Ba2Sn (Pnma), holes
functional: HSE06 + SOC
peak relaxation-time-normalized power factor at 300 K: 4.6 ×10¹⁰ W/(m K² s)
peak relaxation-time-normalized power factor at 600 K: 12 ×10¹⁰ W/(m K² s)
peak relaxation-time-normalized power factor at 900 K: 18 ×10¹⁰ W/(m K² s)

ordered SnTe0.2S0.8 (C2/m), positive charge carriers (holes)
functional: r2SCAN + SOC
remark: The undoped crystal's own electrons and holes change the coefficient by 10 μV/K or more up to 10¹⁹ per cm³ at 300 K, up to 10¹⁹ at 600 K and up to 10²⁰ at 900 K, and the second set's often at heavier doping and lower temperature too. Those values hang on the gap, and on giving electrons and holes the same relaxation time. r2SCAN can close a real gap. HSE06 gives these bands no gap
maximum PF/τ at 900 K with a Seebeck coefficient of at least 100 μV/K in magnitude: 64 ×10¹⁰ W/(m K² s)